1. C14H9ClN2O2S (space group P-1): r2SCAN+rVV10 atomic volume 10.4 A^3/atom
2. K2TeS4 (space group C2/m): r2SCAN+rVV10 atomic volume 26.4 A^3/atom